Ba2CoUO6 (Fm-3m) | PBEsol+SOC (remark: doubtful) | density of states N(E) averaged over approximately E_F ± 0.2 eV: 0.570 states/eV per atom
ThCr2Si2-type NpCo2Si2 | LDA (remark: not the ground state) | density of states N(E) averaged over approximately E_F ± 0.2 eV: 1.938 states/eV per atom | spin polarization near the Fermi level: 68.02 % | maximum spin magnetic moment on a single atom: 3.036 Bohr magnetons
BaSrSi4 (P2/m) | OFR2 | density of states N(E) averaged over approximately E_F ± 0.2 eV: 0.210 states/eV per atom
Ti2CrSi6 (C222) | TPSS | density of states N(E) averaged over approximately E_F ± 0.2 eV: 0.354 states/eV per atom
TaNbPt (Fmmm) | HSEsol | density of states N(E) averaged over approximately E_F ± 0.2 eV: 0.566 states/eV per atom
CdI2-type PdTe2, +2.25% shear strain between [0001] and [1-100] | GW (G₀W₀@PBE) | density of states N(E) averaged over approximately E_F ± 0.2 eV: 0.436 states/eV per atom | Fermi velocity averaged over the Fermi surface: 5.711 10⁵ m/s
V3Zn (Pm-3m) | GGA-PBEsol | density of states N(E) averaged over approximately E_F ± 0.2 eV: 1.554 states/eV per atom | Fermi velocity averaged over the Fermi surface: 2.448 10⁵ m/s | spin polarization near the Fermi level: -2.05 % | maximum spin magnetic moment on a single atom: 0.088 Bohr magnetons
AgTeS2 (Pmn21), at 1 GPa | r²SCAN+D3(BJ)-ATM | density of states N(E) averaged over approximately E_F ± 0.2 eV: 0.202 states/eV per atom
Co3Rh5 (P4/mmm) | GGA-PBEsol | density of states N(E) averaged over approximately E_F ± 0.2 eV: 1.523 states/eV per atom | spin polarization near the Fermi level: 1.18 % | maximum spin magnetic moment on a single atom: 1.384 Bohr magnetons | orbital magnetic moment of the most magnetic element: 0.067 Bohr magnetons
Cu2CrGeSe4 (I-42m), +3% biaxial strain in the (001) plane | MS-B86bl | density of states N(E) averaged over approximately E_F ± 0.2 eV: 0.207 states/eV per atom | spin polarization near the Fermi level: 98.92 % | maximum spin magnetic moment on a single atom: 3.692 Bohr magnetons
Rh4InAl3 (P4/mmm), -1% biaxial strain in the (001) plane | TASK | density of states N(E) averaged over approximately E_F ± 0.2 eV: 0.272 states/eV per atom
CaFe2Si2 (I4/mmm), -3% uniaxial strain along [001], other dimensions held | HSE | density of states N(E) averaged over approximately E_F ± 0.2 eV: 0.351 states/eV per atom | spin polarization near the Fermi level: -29.85 % | maximum spin magnetic moment on a single atom: 1.440 Bohr magnetons
LaYFe2CGe2 (Cm), +1% uniaxial strain along [100] | SCAN+rVV10 | density of states N(E) averaged over approximately E_F ± 0.2 eV: 0.493 states/eV per atom
Ti5Si (R32), at 5 GPa | MVS | density of states N(E) averaged over approximately E_F ± 0.2 eV: 0.670 states/eV per atom
Mo4Cu3 (Fmmm) | GGA-PBEsol | density of states N(E) averaged over approximately E_F ± 0.2 eV: 0.620 states/eV per atom | modulus of rigidity (Hill average): 51.47 GPa | VRH Young's modulus: 143.6 GPa | isotropic Poisson ratio (VRH): 0.395 | speed of sound (longitudinal, polycrystalline): 5.454 km s⁻¹ | polycrystalline transverse sound velocity: 2.272 km s⁻¹
NiMg3 (Pm-3m) | GGA-PBEsol | density of states N(E) averaged over approximately E_F ± 0.2 eV: 0.426 states/eV per atom | Fermi velocity averaged over the Fermi surface: 7.444 10⁵ m/s | modulus of rigidity (Hill average): 31.49 GPa | VRH Young's modulus: 80.63 GPa | c11: 78.50 GPa | c12: 52.45 GPa
Pd4Cu3Sn2 (C2/m), +1% biaxial strain in the (100) plane | r²SCAN+D3(BJ)-ATM | density of states N(E) averaged over approximately E_F ± 0.2 eV: 0.270 states/eV per atom | strain energy per atom: 2.256 meV per atom | half-trace of the in-plane stress tensor (compression negative): 2.530 GPa
Y2FeO4 (I4/mmm), at 2 GPa | r²SCAN (remark: doubtful: the k-mesh, or the interpolation on it, may be too coarse) | density of states N(E) averaged over approximately E_F ± 0.2 eV: 0.241 states/eV per atom | spin polarization near the Fermi level: -51.41 % | maximum spin magnetic moment on a single atom: 3.078 Bohr magnetons
PtZn7Ag (Fmm2) | r²SCAN+rVV10 | density of states N(E) averaged over approximately E_F ± 0.2 eV: 0.234 states/eV per atom
RuCo8 (I4/mmm) | GGA-PBEsol | density of states N(E) averaged over approximately E_F ± 0.2 eV: 1.513 states/eV per atom | spin polarization near the Fermi level: -27.82 % | maximum spin magnetic moment on a single atom: 1.540 Bohr magnetons
Mo3Co3Ni2 (Pmm2) | AM05+SOC | density of states N(E) averaged over approximately E_F ± 0.2 eV: 1.124 states/eV per atom | maximum spin magnetic moment on a single atom: 1.425 Bohr magnetons | largest absolute orbital contribution to an atom's magnetic moment: 0.074 Bohr magnetons
TbCuC2 (Amm2) | r²SCAN | density of states N(E) averaged over approximately E_F ± 0.2 eV: 1.084 states/eV per atom | Fermi velocity averaged over the Fermi surface: 1.239 10⁵ m/s | spin polarization near the Fermi level: -81.52 % | maximum spin magnetic moment on a single atom: 5.971 Bohr magnetons
Ta3WC4 (Pm-3m) | LDA | density of states N(E) averaged over approximately E_F ± 0.2 eV: 0.358 states/eV per atom
Ca2PdAu3Cd2 (P3m1), on the lattice of Ca2PdAu3In2 | GGA-PBEsol | density of states N(E) averaged over approximately E_F ± 0.2 eV: 0.377 states/eV per atom | modulus of rigidity (Hill average): 23.72 GPa | VRH Young's modulus: 64.53 GPa | c11: 115.7 GPa | c12: 77.94 GPa | c13: 51.49 GPa
CoAg2AuIn2 (P-4m2) | LDA | density of states N(E) averaged over approximately E_F ± 0.2 eV: 0.416 states/eV per atom
2H-TaS2 | HISS+SOC | density of states N(E) averaged over approximately E_F ± 0.2 eV: 0.496 states/eV per atom
SrNiGe3 (I4mm) | r²SCAN+rVV10 | density of states N(E) averaged over approximately E_F ± 0.2 eV: 0.338 states/eV per atom
Mo5Ag3Ni2 (Cm), at 10 GPa | HSE | density of states N(E) averaged over approximately E_F ± 0.2 eV: 0.466 states/eV per atom
W2Ga3 (P-1) | GGA-PBEsol (remark: doubtful: it relaxed to a cell whose proportions differ from the given one's by over 8%) | density of states N(E) averaged over approximately E_F ± 0.2 eV: 0.492 states/eV per atom
Fe6Si (R-3m), at 2.5 GPa | LDA | density of states N(E) averaged over approximately E_F ± 0.2 eV: 0.887 states/eV per atom | spin polarization near the Fermi level: 45.57 % | maximum spin magnetic moment on a single atom: 2.274 Bohr magnetons
CaYCo2Ga (Imm2) | HISS (remark: doubtful: it relaxed to a cell whose proportions differ from the given one's by over 8%) | density of states N(E) averaged over approximately E_F ± 0.2 eV: 0.421 states/eV per atom
Sc4LiAg3 (P4/mmm) | GGA-PBEsol | density of states N(E) averaged over approximately E_F ± 0.2 eV: 0.952 states/eV per atom